Computed values

With r2SCAN, we obtain for Ba3CdN (space group P6_3/mmc) a net spin moment of 0.00 μ_B/atom.

With HSE06, we obtain for Hg2I3Br (space group Pmm2) a calculated E_gap of 1.96 eV.

With diffusion Monte Carlo on cohesion (with LDA's fixed nodes), we obtain for IO3 (space group C2/m) a cohesive energy E_coh from diffusion quantum Monte Carlo of 2.28 eV atom⁻¹.

With r2SCAN, we obtain for Ba4Cu2S3 (space group P-3m1) a net spin moment of 0.00 μ_B/atom.

With HSE06, we obtain for Ag2GeTe3 (space group Cc) a calculated direct band gap of 0.49 eV.

Calculations on AcAlF6 (space group R-3m) (gap: HSE06, wavelength: 150, thickness: 500) with an independent-particle absorption spectrum (r2SCAN+rVV10, shifted to HSE06's gap) yield a calculated optical absorption edge minus bandgap of 0.58 eV, a variation of the optical absorption onset with polarisation of 0.39 eV, an abs. coeff. (150 nm) of 0.00 per μm, a photovoltaic efficiency limit for an absorber thickness of 500 nm of 0.0 %, a n(150 nm) of 1.68 and a refractive-index anisotropy at 150 nm of 0.027.

With PBE, we obtain for BeB4 (space group Pnma) a net spin moment of 0.00 μ_B/atom.

Calculations on K2MgB7P9 (space group P1) with r2SCAN+rVV10 yield a density ρ of 2.56 g cm⁻³, a decomposition energy ΔEd (compound minus competing phases) of 52 meV per atom and a cohesive energy (E_coh) of 4.69 eV atom⁻¹.

With PET-MAD, in a cluster expansion on structures that the potential relaxed and DFT didn't, we obtain for BaPt3ZnAl4 (space group Cmcm) (pair: Al Zn) a disordering temperature T_dis (MLIP-CE) of 351 K, an onset temperature of the fully disordered phase (ML-potential cluster expansion) of 2240 K, an anti-site defect concentration at T = 1000 K (MLIP-trained CE) of 60.9 % and an energy of ordering from the cluster expansion of a machine-learned force field of 11 meV per atom.

With r2SCAN, we obtain for AgHgVO4 (space group Pc) a bulk modulus of 46 GPa.

With HSE06, we obtain for ordered Sn0.5Ge0.5Se (space group P2_1/m) a calculated E_gap of 1.15 eV.

With constrained RPA (on r2SCAN's bands without spin), we obtain for VBr3 (space group P-1) (bands: r2scan) a partially screened Coulomb interaction U of the frontier d bands (cRPA) of 3.3 eV, a Hund's exchange JH of the frontier d bands from constrained RPA of 0.42 eV, a frontier d-band interaction-to-bandwidth ratio U/W (cRPA) of 4.61 and an energy needed to transfer an electron from one ion to another, normalized by its orbitals' broadening from hopping of 2.90.

With r2SCAN, we obtain for 2H-MoTe2 a net spin moment of 0.00 μ_B/atom.

Calculations on CsBi2CuS4 (space group Cmc21) with HSE06 yield a calculated E_gap of 1.27 eV.

Calculations on U4Rh7Sb6 (space group Im-3m) with PBE yield a maximum local moment m_max of 2.24 Bohr magnetons, a saturation magnetization of 0.35 T, a magnitude of the spin polarization at the Fermi level of 50 % and an energy by which FM order is favored over the best competing order of 0.0 meV per magnetic atom.

With HSE06, we obtain for PdPt2I6 (space group P-1) a calculated E_gap of 1.48 eV.